Calculated properties

TiNb2Te6 (space group C2/m, monoclinic)
functional: rev-vdW-DF2
cell volume per atom: 26.3 Å³ per atom